Computed values

[DFT (r2SCAN)] Zn2AlO2N in Pca21, (110) surface: γ_surf = 1.44 J/m^2